First-principles data

Within ωB97M-V//r²SCAN+rVV10, MoOCl4 adsorbed on methyl-functionalized amorphous SiO₂ (model of SiOCH) with 2.8 Si-CH₃/nm² and 1.4 OH/nm² (1.45 nm² surface unit cell) (remark: not checked against measurements; one patch of a glass that a learned potential made; the slab may have a lower form) is found to have a molecular adsorption energy (negative if bound) of -0.86 eV.